r²SCAN-D4/SMD//B3LYP-D4 predicts that the aqueous cleavage of the Si-C bond of Si(OH)F2-CH3 (a cluster model of a low-k organosilicate) by water (helped by NH3) (3 further explicit waters, etchant at 1 mol/L, associative path) (remark: this method missed its lab check) has a Gibbs free energy of the reactant complex relative to the separated reactants at 25 °C of 0.9 kJ/mol, a G_rel of the Si–O bond-forming, H-transfer transition state TS1 (25 °C, zero at separated reactants) of 39.1 kJ/mol, a free energy ΔG of the reaction intermediate referenced to infinitely separated reactants (adduct, 25 °C) of 2.9 kJ/mol, a Gibbs free energy of TS2 (Si–C bond cleavage with H transfer) relative to the separated reactants at 25 °C of 128.3 kJ/mol and a Gibbs free energy of the product complex relative to the separated reactants at 25 °C of -91.1 kJ/mol.
r²SCAN+rVV10 with HSE06 band edges gives a vanadium-for-Zn substitution in ZnTe (F-43m, no. 216) (Δμ_i = 0 for all elements, relative to the elemental phases) (remark: not checked against measurements) a ΔH_f (E_F = E_VBM + E_g/2) of 0.95 eV and a preferred defect charge q with the electron chemical potential at mid-gap of 0.00 e.
r2SCAN gives a Ga atom (bonded to 4 O; 3.43 Å from the defect) at interstitial H (charge -1; as a hydroxyl; nearest metals Zn at 2.4 Å, Zn at 2.4 Å, Ga at 2.5 Å, Zn at 2.9 Å and Zn at 3.1 Å) in amorphous gallium zinc oxide with an atomic Ga:Zn ratio of 1:2 (remark: such values missed their lab check; a learned potential made the glass; metals trap two of the electrons, and in HSE06 such forms are almost never as stable as charge +1; includes a lasting rearrangement of the glass) a ⁷¹Ga quadrupole coupling constant (C_Q) of -11.0 MHz and a quadrupolar asymmetry of 0.54.
r²SCAN+rVV10//rev-vdW-DF2 predicts that Cu(P(CH3)3) adsorbed on Al-terminated θ-CuAl2(001) precovered with 10.9 Al per nm² (supercell area of 1.83 nm²) (remark: the same calculation in rev-vdW-DF2 missed its lab check on clean surfaces) has a reaction energy to form it from solid copper and gaseous CH4, PH3 and H2 of -0.59 eV.
LAK on r²SCAN geometries predicts that an O atom (bonded to 1 In and 2 Zn; 1.96 Å from the defect) at interstitial H (charge -1; as a hydroxyl; nearest metals Zn at 2.5 Å, In at 2.5 Å, Zn at 2.5 Å, In at 2.9 Å and Zn at 3.1 Å) in amorphous In-Zn oxide (In:Zn = 2:1) (remark: such values missed their lab check; a learned potential made the glass; it may ionize in a larger cell; metals trap two of the electrons, and in HSE06 such forms are almost never as stable as charge +1) has a ¹⁷O NMR quadrupolar coupling parameter C_Q of 3.97 MHz.
TASK on r²SCAN geometries gives MgZnO2:Ce (space group Pmc2₁) with Ce substituting 12.5% of Mg, [Ce_Mg] = 2.6×10²¹ cm⁻³ (ordered alloy, periodic dopants in charge state q = 0, undoped lattice parameters from r2SCAN, w/o SOC) (remark: not checked against measurements) an E_F relative to the CB edge (undoped host, equal number of excess electrons, jellium countercharge) of 1.511 eV.
r²SCAN+rVV10 gives the band of the C-H stretch of CH3 bonded to Si (one mode per cell) at the reacting site after the step SiMe3Cl → SiMe3* + Cl* on bare m-HfO2(-111) (1.3 nm² surface cell) (remark: not checked against measurements; the product may have lower forms) an out-of-plane IR intensity per cell of 5.0 km/mol.
TASK on r²SCAN geometries gives Se-substituted 4H-SiC (P63mc, dopant concentration 7.6×10²⁰ cm⁻³, 1.56% of Si positions) (periodic supercell, dopant charge state q = 0, k site next to 4 C, undoped r2SCAN cell parameters, site point group 3m, SOC not included) (remark: not checked against measurements; another form is close in energy, and other methods may prefer it; other states lie between the host-like edges) a calculated energy gap change due to doping, between the band edges of host character of -0.109 eV.
r²SCAN+rVV10 predicts that a shorted FeCAP made of (001)-oriented Pca21 Hf0.5Zr0.5O2 and W(110) electrodes (8 cation planes thick, ordered alloy, bcc W strained to fit the film, single domain, polarization counted from cubic fluorite, with Sn in place of all the outermost cations at its top interface, at the bottom electrode) (remark: this method missed its lab check; an interface reacted; includes any change in the interface's bonding) has a switching-induced shift of the electron injection barrier (P away from minus toward the electrode) of -0.29 eV and a λ_eff of the electrode/film interface of -0.022 angstrom.
LAK on r²SCAN geometries gives Cd-doped GaAlAs2 (P-4m2, 6.25% of Ga sites substituted, 6.8×10²⁰ cm⁻³) (ordered alloy, periodic dopants in charge state q = 0, undoped lattice parameters from r2SCAN, w/o SOC) (remark: not checked against measurements) a hole–dopant scattering potential (rms matrix element × cell volume) for states 0.55 Å⁻¹ apart and 0.21 eV from the band edge of 17 eV Å³.
r²SCAN+rVV10 gives the reaction GeH2* → GeH* + H* (decomposition of an adsorbed fragment; the group's H moves to a surface Si atom that is two bonds from its site) bridging the two atoms of one dimer (Si and Si) on otherwise clean Si0.5Ge0.5(001)-2×1, strained to the lattice of Si (−2.0%) (2.36 nm² cell) (remark: this method missed its lab check on barriers; one random arrangement of the alloy; the path was followed in a higher electronic state) an activation energy of 0.74 eV.
PBEsol predicts that As at the coincidence interface of Cu(111) with bcc Ta(110) (one solute atom per 0.78 nm², matched at 14:10 surface cells, rotated by 10.2°, Ta strained by 3.1% and -2.7%) (remark: not checked against measurements; an idealized interface, with no sites tried inside the Ta) has a minimum segregation energy over all sites, relative to a substitutional site in bulk Cu (negative if bound) of -0.56 eV.
transition-state theory with Eckart tunneling on PBE0-D3(BJ)//ωB97X-D3(BJ) gives the gas-phase protolysis TaF5 + PH3 → Ta(PH2)F4 + HF (remark: the same calculation in ωB97M-V missed its lab check on rates) a log₁₀[k_∞(100 °C)/(cm³ molec⁻¹ s⁻¹)] of -28.6, a log₁₀[k_∞(200 °C)/(cm³ molec⁻¹ s⁻¹)] of -25.3, a log₁₀[k_∞(300 °C)/(cm³ molec⁻¹ s⁻¹)] of -23.1 and a log₁₀[k_∞(400 °C)/(cm³ molec⁻¹ s⁻¹)] of -21.6.
r²SCAN+rVV10 gives Al-doped monoclinic Hf0.75Zr0.25O2 (P21/c) with Al on 12.5% of cation sites and charge-compensating vacancies on 3.12% of O sites (unstressed, disorder represented by a single Hf21Zr7Al4O62 quasirandom cell) a mean Bader net atomic charge on hafnium of 2.71 e.
ωB97X-D3(BJ) predicts that gaseous Ge(MeCp)2⁻ (doublet, rearranged, anion of: bis(methylcyclopentadienyl)germanium) has a Ge-C distance (min.) of 2.140 angstrom.
r²SCAN+rVV10 with HSE06 band edges gives interstitial Cu in rhombohedral Bi2Se3 (R-3m) (with the pure elements as reservoirs) (remark: a lower state may be missing; not checked against measurements) a ΔH_f (E_F = E_VBM + E_g/2) of 0.18 eV and a preferred defect charge q with the electron chemical potential at mid-gap of 1 e.
LAK on r²SCAN geometries predicts that a Zn atom (bonded to 4 O; 3.42 Å from the defect) at an O vacancy (charge +2; the missing O was bonded to 2 In, 1 Ga and 1 Zn; nearest metals In at 1.9 Å, Ga at 2.0 Å, In at 2.6 Å, In at 2.9 Å and Zn at 3.2 Å) in amorphous In-Ga-Zn oxide (In:Ga:Zn = 3:1:2) (remark: such values missed their lab check; a learned potential made the glass; includes a lasting rearrangement of the glass; the sign means little, as η is near 1) has a QCC C_Q for Zn-67 of 5.2 MHz.
DLPNO-CCSD(T)/CBS//B3LYP-D4 plus ωB97M-V/SMD solvation predicts that the aqueous cleavage of the Si-N bond of SiF3-N(SiH3)2 (a cluster model of silicon nitride) by HF (2 further explicit waters, etchant at 1 mol/L, associative path) (remark: this method missed its lab check; ωB97M-V's Si-N barriers are far below those from measured etch rates) has a Gibbs free energy barrier at 25 °C (largest rise from the reactants or any preceding minimum) of 45.3 kJ/mol and a log10 k (Eyring, per bond, k in s⁻¹, 25 °C, 1 M etchant) of 4.9.
r2SCAN predicts that an O atom (bonded to 3 In; 2.11 Å from the defect) at interstitial H (charge +1; as a hydroxyl; nearest metals In at 2.5 Å, In at 2.6 Å, In at 2.7 Å, In at 2.8 Å and In at 3.2 Å) in amorphous indium zinc oxide with an atomic In:Zn ratio of 5:1 (remark: not checked against measurements; a learned potential made the glass; without the cell's charged background, about 0.2 eV higher per unit of positive charge; with the core hole its sign may differ) has an initial-state O 1s core-level shift (CLS) from the mean O binding energy in the defect-free film of 0.00 eV and a change in the atom's initial-state O 1s binding energy on introducing the defect of 0.20 eV.
r²SCAN with semicore states gives an O atom (bonded to 3 In at 2.04 to 2.13 Å) in amorphous-phase In2O3 (pristine structure from quench run 7) (remark: such values missed their lab check; a learned potential made the glass) a ¹⁷O NMR quadrupolar coupling parameter C_Q of 5.13 MHz.
HSE06-D3(BJ) on r²SCAN+rVV10 geometries predicts that a parallel bilayer of MgCl2 on PtS2 in AbC CaB stacking (sites lettered from the bottom, anions in capitals, strained to a common lattice) (remark: not checked against measurements) has a change in electrostatic potential from the bottom vacuum to the top vacuum of 50.7 mV.
HSE06 on r²SCAN geometries predicts that Bi-substituted diamond (Fd-3m, Bi/(Bi+C) = 3.12%, Bi content 5.5×10²¹ cm⁻³) (neutral dopants in a periodic supercell, undoped r2SCAN lattice parameters, without SOC) (remark: not checked against measurements) has a calculated band gap E_g of the undoped host of 5.296 eV.
RPBE//r²SCAN+rVV10 predicts that the removal of one surface atom as TaH(g) on TaN(100) slab (cubic polymorph), initially bare, with H surface coverage of 1.3 atoms per square nanometre (0.77 nm² supercell) (remark: not checked against measurements; an upper bound; the starting surface has a lower form) has an E_removal (easiest site found, any ligands from the surface) of 7.76 eV.
RPBE on rescaled r²SCAN geometries gives an extra F atom in amorphous Ta50C25N25 (in one cell, at the highest saddle of the easiest endless path, with nearby atoms Ta 2.10, Ta 2.16, N 2.23, N 2.25, Ta 2.40, Ta 2.57 Å away, without zero-point energy) (remark: not checked against measurements; an unconverged hop may be higher; for H in metallic glasses such barriers are mostly above the measured ones; a learned potential made the glass) an overall activation barrier per atom for permeation from F2 in the gas phase of -0.42 eV.
r²SCAN-D4/SMD//B3LYP-D4 predicts that F⁻-induced Ge-Ge bond breaking in Ge(OH)2F-GeH3 (a germanium cluster model) in water (extra explicit waters: 3, etchant: 1 M, mechanism: associative) (remark: this method missed its lab check; the change with temperature is unreliable; B3LYP-D4 and ωB97M-V disagree, so the saddle may be misplaced; a lower path may exist; ωB97M-V's barriers for Ge and SiGe are far above those from measured etch rates) has a log10 k (Eyring, per bond, k in s⁻¹, 80 °C, 1 M etchant) of -8.0.
ωB97M-V/SMD//B3LYP-D4 predicts that the initial intermediate in the rupture of the Si-N bond of Si(OH)3-NHSiH3, a molecular model of silicon nitride, by the HF2⁻ anion in water (4 further explicit waters, etchant at 1 mol/L, associative path; at this point: adduct) has a Wiberg bond index of the Si–N bond to the leaving group of 0.69, an IAO charge on the central Si atom of 1.86 e, an IAO charge on the leaving N of -1.17 e and a Wiberg bond index of the newly formed Si–F bond of 0.44.
HSE06 gives near-interface La_Al plus H in an a-Al2O3/a-InGaZnO4 stack (within non-crystalline Al2O3, 1.1 Å from interface no. 1) (remark: one site in one model) a net spin polarization N↑ − N↓ in charge state +1 of 0.00 μB.
TASK predicts that a Si dangling bond (backed by three C) with As in place of the Si near the interface of SiO2 on the polar faces of 4H-SiC (0.8 Å into the 4H-SiC from interface 1, the Si face, (0001), of 4H-SiC against SiO2) (remark: one site in one model; the same calculation in HSE06 missed its lab check) has a +1/0 trap level above the valence band edge of 4H-SiC of 0.04 eV.
harmonic transition-state theory on RPBE//rev-vdW-DF2 gives the reaction Hf(N(CH3)2)3(Cp)* → Hf(cyclo[CCHCHCHCH])(N(CH3)2)3* + H* on Si-terminated HfSi(210) (axes b < c < a) (remark: the reactant is unbound in this method, so this means little) a log10 of the forward rate coefficient in s⁻¹ at 200 °C of 2.2, a log10 of the forward rate coefficient in s⁻¹ at 300 °C of 4.0 and a log10 of the forward rate coefficient in s⁻¹ at 400 °C of 5.3.
ωB97M-V//ωB97X-D3(BJ) gives the gas-phase dissociation LaH(NEtMe)2 → La(NEtMe)2 + H (remark: not checked against measurements) a 0 K bond dissociation energy of 3.05 eV.
r2SCAN predicts that an O atom (bonded to 2 Ga; to 3 Ga without the defect; 2.72 Å from the defect) at an O vacancy (charge 0; the missing O was bonded to 3 Ga; nearest metals Ga at 1.4 Å, Ga at 1.5 Å, Ga at 2.3 Å, Ga at 3.3 Å and Ga at 3.3 Å) in amorphous Ga2O3 (remark: such values missed their lab check; a learned potential made the glass) has a ¹⁷O NMR quadrupolar coupling parameter C_Q of 4.19 MHz and a quadrupolar asymmetry of 0.59.
ωB97X-D3(BJ) gives the transition state of the gas-phase ligand exchange Ta(CH3O)2(CH3)3 + Al(CH3)3 → Ta(CH3O)(CH3)4 + Al(CH3O)(CH3)2 (singlet path) an absolute value of the imaginary frequency of 91 1/cm and a Hirshfeld charge of the first reactant fragment of 0.13 e.